{"formula": "single Ru adatom on a coherently strained Zn bilayer on a substrate of Cu(100)", "xc": "RPBE", "remark": "not checked against measurements; the search for paths was incomplete; a lower site may have been missed; the adatom is metastable, as it's lower once it enters or rearranges the surface; it may sink or react before it hops; the adatom is partly embedded, or the surface buckles under it; the added element's arrangement is assumed", "surface migration energy by the hopping mechanism, second easiest direction [eV]": 0.505, "adatom–surface atom exchange barrier, Eex [eV]": 0.068}
{"formula": "a single N adatom on bare anatase TiO2(101)", "xc": "PBEsol", "remark": "the same calculation in r2SCAN+rVV10 missed its lab check on barriers", "surface migration energy by the hopping mechanism, second easiest direction [eV]": 2.712}
{"formula": "single Sb atom adsorbed on clean InP(110)", "xc": "r²SCAN+rVV10", "remark": "this method missed its lab check on barriers", "surface migration energy by the hopping mechanism, second easiest direction [eV]": 1.050}